- IrCoSi (space group Pnma): DFT-r2SCAN nearest neighbours (Co–Si) 2.39 Å, nearest neighbours (Ir–Si) 2.41 Å
- Ca2ScNi7P3 (space group I-4m2): DFT-r2SCAN width of hyperbolic range 0.04 eV, mean interband ε2 from 800 to 2500 nm 38
- InZr₃N (space group R-3c): DFT-r2SCAN states at the Fermi level per eV per atom of its element (Zr 4d) 0.82, states at the Fermi level per eV per atom of its element (In 5s) 0.016, states at the Fermi level per eV per atom of its element (In 5p) 0.20, states at the Fermi level per eV per atom of its element (N 2p) 0.11
- PtH₂Br₄ (space group P-1): DFT-HSE06 calculated band gap 2.76 eV